First-principles data

[rev-vdW-DF2] Si2Cl6* → 2 SiCl3* step on the Ni/Si-terminated NiSi(111) surface at a precoverage of 1.7 CH2CHCH2 per nm², 1.16 nm² cell (remark: the layer rearranges into a higher form than its reference, and a lower one may exist; DFT didn't follow the whole path): silicon–silicon distance in the transition structure (bond being broken) = 2.90 angstrom, ν_imag of the transition state (magnitude, slab frozen) = 115 cm^-1, net atomic Bader charges summed over the adsorbate in the transition state = -0.85 e, ZPE difference between transition state and initial state = -0.05 eV
[ωB97M-V/C-PCM//B3LYP-D4] aqueous cleavage of the Si-O bond of Si(OSi(OH)3)2F-OSi(OH)3 (a cluster model of SiO2) by OH⁻, 3 further explicit waters, etchant at 1 mol/L, associative path (remark: this method missed its lab check; in ωB97M-V/SMD it lies below a neighboring minimum, so is no barrier from that side): relative free energy of the second transition structure (H transfer) at 25 °C, with the sum of the isolated reactants set to zero = -4.8 kJ/mol
[DD-PBE0 on HSE06 geometries] antiferrodistortive strontium titanate, Au_{Ti} center, charge -2, spin 1/2, about C1 symmetry, nucleus: Sr with 11 O at 2.55 to 2.91 Å, 3.4 Å from the atom with the most spin (remark: this charge is never the stable one; some of the distortion may be the host's own; the isotropic part lacks core polarization): isotropic HFC of ⁸⁷Sr = 0.63 MHz, ⁸⁷Sr anisotropic hyperfine coupling b (A∥ = a + 2b) = -0.02 MHz
[r2SCAN] amorphous phase of In-Ga-Zn-O with 1:4:1 cation stoichiometry, Zn atom (bonded to 4 O and 1 H; to 5 O without the defect; 1.79 Å from the defect) at an O vacancy holding one H (charge +1; as H on metal; the missing O was bonded to 1 In, 1 Ga and 2 Zn; nearest metals Zn at 1.9 Å, Zn at 1.9 Å, In at 2.2 Å, Ga at 2.5 Å and Ga at 3.6 Å) (remark: not checked against measurements; a learned potential made the glass; without the cell's charged background, about 0.2 eV higher per unit of positive charge; with the core hole its sign may differ): Zn 1s binding energy shift in the initial-state approximation, relative to the Zn mean in the pristine film = 0.78 eV, initial-state zinc 1s core-electron binding energy minus that of the same atom without the defect = 0.49 eV
[HSE06 ΔSCF on r2SCAN+rVV10 geometries] Si0.5Ge0.5(100) surface with OH bound to the Si atom and H to the Ge atom of each dimer, on alternating sides of the row, O atom (in O3Ru; bonded to Ru, and to Si of the surface) of reacted RuO4 (split into O2Ru (on Ge and Si), O (on Si) and O (on Ge and Si)), coverage 0.82 per nm² (remark: its lab check passed, but had no case like this; one random arrangement of the alloy; other products may be lower; less sure, as electrons probably drifted into a level that the hole pulls down): BE(O 1s) relative to E_vac of the surface prior to adsorption (single-line experimental calibration) = 534.86 eV
[r2SCAN+rVV10] Ta2O5 (amorphous), one Kr atom, at one cell's bottleneck, in a ring of 6 Ta and 6 O atoms, centred 1.66 Å from the nearest atom of the undisturbed glass, closest contact Kr to O 2.50 Å, at the transition state (remark: a learned potential made the glass; bonds of the glass change; one of the path's saddles is unconfirmed, so the barrier may be too low): Bader charge on Kr = 0.06 e, max. atomic displ. (host atoms) = 2.01 angstrom, strain energy stored in the glass = 2.98 eV, residual deformation energy of the host after guest removal = 1.43 eV
[LC-ωPBE-D3(BJ)/SMD//B3LYP-D4] aqueous etching reaction in which HF acts with H3PO4 to split the Si–N bond of Si(OH)2F-NHSiH3 (a model cluster for Si3N4), 3 further explicit waters, etchant at 1 mol/L, its parts already together, associative path (remark: this method missed its lab check): G_rel of the 3rd intermediate (adduct, T = 25 °C, zero at isolated reactants) = -17.6 kJ/mol, relative Gibbs energy of TS4 (Si-N bond breaking, 25 °C, separated reactants set to zero) = 2.6 kJ/mol, Gibbs free energy of the product complex relative to the separated reactants at 25 °C = -48.7 kJ/mol
[PBEsol ΔSCF on HSE06 geometries] fully strained Al0.25Ga0.75N on (0001) GaN, N atom (bonded to 4 Ga at 1.89 to 1.99 Å; 3.2 Å from the defect's centre; 1.6 Å into the GaN from the interface at the Ga face (0001) of GaN) at an N vacancy with added H (charge +2; 1.4 Å into the GaN from the interface at the Ga face (0001) of GaN) in a stack (remark: atoms' shifts narrowly missed their lab check; one small model of the interface; the alloy is an ordered stand-in; the passivant doesn't stay bonded at the defect): N 1s core-level shift (CLS) from the mean binding energy inside the GaN in the absence of the defect = 0.84 eV, ΔE_init(N 1s) relative to the mean binding energy inside defect-free GaN = 0.90 eV, contribution of final-state effects to the nitrogen 1s XPS peak shift from the mean position inside the GaN without the defect = -0.06 eV